Calculations on MoSeTe (space group #186) with LAK yield a hole mass (harmonic mean over directions) of 0.987 m_e.
With LDA, we obtain for alpha-Si₃N₄ (space group #159) (-2.25% biaxial strain in the (0001) plane) a hole mass (harmonic mean over directions) of 1.540 m_e.
Calculations on Hf₃SnO₈ (space group #21) (on the lattice of Hf3TiO8) with r2SCAN (remark: doubtful) yield a hole mass (harmonic mean over directions) of 2.393 m_e.
With LDA, we obtain for Ga2SeS (space group P-6m2) (-3.6% biaxial strain in the (0001) plane) a hole mass (harmonic mean over directions) of 0.343 m_e, an energy relative to the unstrained cell of 27.36 meV/atom and a mean in-plane stress, positive in tension of -5.626 GPa.